Computed values

Formula & Symmetry & Theory & Result \\
\hline
ordered Hf0.25Zr0.75O2 & P-1 & r²SCAN & effective hole mass along the crystallographic c axis 1.5 m_e; effective mass of holes at 2° to the b-axis 2.2 m_e; hole eff. mass (2° from bc-plane normal) 18 m_e \\
Ca6 H2 I1 N3 & P-3m1 & r²SCAN & m_h (∥ ab) 0.94 m_e \\
C32H28Ag2F2N2O4 & P-1 & r2SCAN+rVV10 & hole eff. mass (4° from bc-plane normal) 22 m_e \\
Ac2 Hf1 S6 Tl2 & C2/m & r2SCAN+rVV10 & effective hole mass along a direction tilted 6° from the normal to the a–b plane 0.33 m_e; hole effective mass along the b axis 0.77 m_e; m_h at 6° to [100] 1.3 m_e \\